Formula & Symmetry & System & Method & Remark & Result & experiment \\
\hline
cubic AuNSc3 & Pm-3m, cubic & - & r²SCAN & the magnetic order is undecided & maximum magnetic moment on an individual atom 0.08 μ_B; saturation magnetization 0.10 T; magnitude of the spin polarization at the Fermi level 68 %; min(E$_{non}$-FM) − E$_{FM}$ 4 meV per magnetic atom & - \\
Pd5Se & C2/m & (111) surface & RPBE & - & RPBE adsorption energy of H -0.43 eV; RPBE adsorption energy of S -1.24 eV; ΔE_H* − ΔE_S* (RPBE) 0.80 eV & - \\
L10 CoPt & - & - & r²SCAN & - & modulus of rigidity (G) 98 GPa; modulus of elasticity in tension 258 GPa & CoPt (phase not stated): Young's modulus 196.13 GPa (tempered after quenching, partly ordered) \\
O$_{7}$P$_{2}$Zr & No. 58 & - & PBE0 & - & magnetic moment per atom 0.00 μB/atom & - \\
chalcopyrite As$_{2}$GeZn & No. 122 & - & r2SCAN+rVV10 & - & magnetic moment per atom 0.00 μB/atom & - \\
CdIn$_{4}$P$_{4}$Se & No. 160 & - & HSE & - & calculated E$_{g}$ 1.19 eV & - \\
manganese nitride Mn$_{4}$N$_{3}$ & No. 139 & (100) surface plane & r²SCAN & - & H adsorption energy (r2SCAN) -0.22 eV; N adsorption energy (r2SCAN) -1.17 eV; r2SCAN adsorption energy of H relative to that of N 0.96 eV & - \\
LiCdInSe3 & P21 & - & r2SCAN+rVV10 & - & density 4.88 g/cm^3; E$_{hull}$ (compound itself excluded from the hull) 1 meV per atom; crystal binding energy relative to isolated atoms 3.21 eV per atom & - \\
HfSTe & No. 156 & - & r2SCAN+rVV10 & - & volume per atom 26.6 Å³/atom & - \\
Cs$_{3}$GeTe$_{3}$ & No. 15 & (110) surface plane & r2SCAN+rVV10 & - & specific surface energy 0.32 J m-2 & - \\
Ba-Pd compound Ba$_{2}$Pd$_{3}$ & No. 64 & - & r²SCAN & - & volume per atom 25.5 Å³/atom & - \\
Ti-Ir-Ga compound Ti$_{2}$IrGa$_{3}$ & No. 194 & (10$\bar{1}$3) surface plane & r²SCAN & - & specific surface energy 1.75 J m-2 & - \\
silver cadmium aluminum telluride AgCdAlTe$_{3}$ & No. 122 & (105) surface plane & r²SCAN & perhaps lowered by a distortion & specific surface energy 0.33 J m-2 & - \\
As$_{2}$Co$_{2}$O$_{7}$ & No. 14 & - & r2SCAN+U & - & bulk modulus B$_{0}$ 110 GPa & - \\
Ga$_{3}$Nb$_{12}$O$_{36}$Sb & No. 8 & - & r2SCANh & - & magnetic moment per atom 0.00 μB/atom & - \\
Zr-Pd-Bi compound ZrPd$_{6}$Bi & No. 225 & (331) surface plane & r²SCAN & - & specific surface energy 1.39 J m-2 & - \\